Computed values

When a slab of AlN(0001) passivated with OH on ¾ of its uppermost Al atoms and H2O on the remaining ¼, at an added HCl coverage of 4.0 per nm² (surface unit cell of 1.00 nm²) is calculated with r2SCAN+rVV10 (remark: a rebuilt layer, which a real surface needn't reach; from a provisional projection; the polar slab has an unscreened field; the starting surface has a lower form), the initial-state average ICOHP of the back bonds to N left unbroken, for surface Al that gains 1 added Cl neighbors is -5.58 eV and the avg. ICOHP (Al–N back bonds, intact), after modification, surface Al bound to 1 added Cl is -5.70 eV.

We ran r2SCAN+rVV10 on F-substituted β-Si3N4(0001) (6.0 F/nm² and 6.0 NH/nm² before substitution, 1.3 N/nm² removed, 3 F added per N removed) (surface unit cell of 1.50 nm²) (remark: a rebuilt layer, which a real surface needn't reach; from a provisional projection) and found that its average ICOHP of the intact Si–N back bonds before surface modification (lifted surface Si bonded to 2 added F) is -8.20 eV and its ICOHP_avg of retained Si–N back bonds following the modification step (lifted surface Si coordinated by 2 introduced F) is -8.58 eV.

We ran r2SCAN+rVV10 on F/c-TaN(100) (cubic phase) with 2.6 F atoms nm⁻² adsorbed on the originally clean surface (surface unit cell of 0.77 nm²) (remark: from a provisional projection; the starting surface has a lower form) and found that its initial-state average ICOHP of the back bonds to N left unbroken, for surface Ta that gains 1 added F neighbors is -4.08 eV.